Simulation summary

Compound & Space group & System & Method & Remark & Result \\
\hline
NbSSe & P6$_{3}$mc, hexagonal & sheet, 3 layers & r²SCAN & doubtful: it includes the strain energy of another functional's geometry & energy of cleavage 0.01 J m⁻² \\
Os$_{2}$Si$_{2}$Th(100) surface & I4/mmm, tetragonal & 4.2 Å film & r²SCAN & - & surface energy per unit area 2.42 J m⁻² \\
MnS & R-3m, rhombohedral & selenium-for-sulfur substitution (SeS), 1 in 14 & LDA & - & total magnetic moment per cell 0.000 μ_B; maximum atom-resolved spin moment 4.370 μ_B \\
Mg$_{3}$O$_{4}$Zn & Cmmm, orthorhombic & neutral magnesium vacancy (VMg) (site 1 of 2), 32-atom cell & PBE & - & average outward relaxation of the first-neighbor shell around the defect 0.131 angstrom; maximum host-atom displacement 0.151 angstrom \\